{"compound": "hexagonal GaP", "system": "(10-10) surface, 6.6 Å film", "method": "PBE+D3(BJ)", "conduction band minimum below the vacuum level [eV]": 3.72, "observed": "GaP (zincblende, F-43m): electron affinity = 3.65 eV (300 K)"}